Simulation summary

rutile tin(IV) oxide (P42/mnm, no. 136), Mg replacing Sn, charge -1, spin 1/2, about Cs symmetry, nucleus: Sn with 6 O at 2.02 to 2.09 Å, 4.78 Å from the atom with the most spin, mean of 2 alike; DD-PBE0 on HSE06 geometries (remark: the isotropic part lacks core polarization); a_iso(¹¹⁹Sn) 15.9 MHz; axial component b of the tin-119 hyperfine tensor (A∥ = A_iso + 2b) -1.17 MHz